r2SCAN run on NbNi4Zn in F-43m, No. 216 finished: volume = 12.1 Å³/atom
r2SCANh run on Zn10Si9As14P2Te4 in C2, No. 5 finished: volume = 22.3 Å³/atom
r2SCAN+rVV10 run on Hf2OS3 in P21/m, No. 11 finished: volume = 19.9 Å³/atom
HSE06+D3 run on ZnGa2SnP4 in I-4, No. 82 finished: volume = 20.8 Å³/atom
HSE06 run on ThWBeB3 in Pbam, No. 55 finished: volume = 11.9 Å³/atom
r2SCAN run on BaSrZnGe in F-43m, No. 216 finished: volume = 30.9 Å³/atom
r2SCAN run on BeScAlTiO6 in Pna21, No. 33 finished: volume = 9.7 Å³/atom
r2SCAN run on Nb2MnCo2NiSb3 in Imm2, No. 44 finished: volume = 17.4 Å³/atom
r2SCAN run on TiW3Re2 in P-3m1, No. 164 finished: volume = 15.4 Å³/atom
r2SCAN run on Be2VN3 in Cmc21 finished: volume = 8.7 Å³/atom
r2SCAN+rVV10 run on BiInS2 in P63/mcm, No. 193 finished: volume = 26.1 Å³/atom
r2SCAN run on Pr2CdSn4 in Pnma, No. 62 finished: volume = 28.1 Å³/atom
r2SCAN run on Hg2Te in P-3m1, No. 164 finished: volume = 27.8 Å³/atom
r2SCAN run on Zr3MnFe8 in R3m, No. 160 finished: volume = 14.3 Å³/atom
r2SCAN run on La2TiIr4Si3 in P-4m2, No. 115 finished: volume = 18.0 Å³/atom
r2SCAN run on Ir2O3 in R-3c, no spin finished: volume = 11.0 Å³/atom